Computed values

compound & space group & system & method & remark & initial-state In 3d core-level binding-energy shift relative to the perfect crystal, averaged over 8 atoms 4.2 Å from the defect center [eV] & initial-state Ga 2p core-level binding-energy shift relative to the perfect crystal, averaged over 3 atoms 4.2 Å from the defect center [eV] \\
\hline
CuAu-I ordered InGaAs$_2$ & P$\bar{4}$m2 & substitutional Zr impurity at the Ga site, q = +1, mostly random alloy modeled by alternating In/Ga (001) layers & r2SCAN & such values missed their lab check, which had only other elements; one k-point can split like atoms by about 0.3 eV & 0.28 & 0.23 \\